AlGa3Ca (I4mm, tetragonal), neutral gallium-on-aluminum antisite defect, supercell of 25 atoms / r2SCAN meta-GGA / average outward relaxation of the first-neighbor shell around the defect -0.020 Å / max. displacement of host atoms 0.030 Å
In3Bi2SbTe9 (Cm, monoclinic), sheet, layer count 1 / DFT-LDA (remark: doubtful) / conduction band minimum below the vacuum level 5.12 eV
GaAlSeSTe (Cc, monoclinic) / SevenNet-0 (machine-learned potential) / compression modulus 19 GPa
A15 IrTi3 / r2SCAN meta-GGA / density of states within about 0.4 eV of the Fermi energy 1.234 states/eV per atom
4H-Ag (P6_3/mmc, hexagonal), (10-11) slab, thickness t = 11.4 Å / MS-PBEl / work function φ 4.23 eV; vs expt.: Ag (Fm-3m): work function 4.7 eV (photoelectric)
GaCu3La2Ge4 (P-4m2, tetragonal), neutral gallium-on-germanium antisite defect (site 2 of 3), supercell of 30 atoms / BEEF-vdW / density of states within about 0.4 eV of the Fermi energy 0.296 states/eV per atom
BeCN2, (100) film, thickness ≈ 9 Å, indices referred to the ordered cell, Si substituted for the outermost C / HSE06 hybrid DFT / conduction band minimum below the vacuum level 4.18 eV
HNiOCl (R3m, rhombohedral), (010) slab, thickness t = 4.9 Å / HSE06 hybrid DFT (remark: doubtful: the result may have an error that comes from the set-up or the analysis) / largest atomic spin magnetic moment 1.711 μB